Simulation summary

wurtzite gallium nitride [P63mc], nearest-neighbor Ca_Ga–P_N pair, charge 0, spin 1/2, about C3v symmetry, nucleus: Ga with 4 N at 1.91 to 2.01 Å, 5.11 Å from the atom with the most spin, mean of 3 alike
functional: r²SCAN on HSE06 geometries
e²qQ/h for ⁶⁹Ga: 13.3 MHz
Voronoi atomic spin population ρ: 0.001 electrons